[HSE06] wurtzite GaN with 16.7% Li and 16.7% Ta on the cation sublattice, relaxed lattice parameters and positions (zero stress), one Ga32Li8Ta8N48 SQS, no configurational averaging (remark: the same calculation in r2SCAN+rVV10 missed its lab check): in-plane optical dielectric constant (perpendicular to c) = 5.61, extraordinary component of the high-frequency dielectric tensor, E ∥ c = 5.88
[r²SCAN] wurtzite GaN with 8.33% Zn and 8.33% Hf on the cation sublattice, (0001) film, biaxial strain ε = +2%, one quasi-random cation arrangement in a Ga40Zn4Hf4N48 cell (remark: the same calculation in r2SCAN+rVV10 missed its lab check): in-plane optical dielectric constant (perpendicular to c) = 5.79, extraordinary component of the high-frequency dielectric tensor, E ∥ c = 5.90
[HSE06] wurtzite ZnO with Co on 25% of the cation sites, stress-free, one quasi-random Zn36Co12O48 cell (remark: the same calculation in r2SCAN+rVV10 missed its lab check; an electronic state is unsure): in-plane optical dielectric constant (perpendicular to c) = 3.81, extraordinary component of the high-frequency dielectric tensor, E ∥ c = 3.86
[PBEsol] wurtzite AlN with Mg on 25% of the cation sites and Hf on 25% of the cation sites, with the dopants filling whole columns along c, stress-free, Al24Mg12Hf12N48 cell (remark: the same calculation in r2SCAN+rVV10 missed its lab check): in-plane optical dielectric constant (perpendicular to c) = 5.36, extraordinary component of the high-frequency dielectric tensor, E ∥ c = 5.80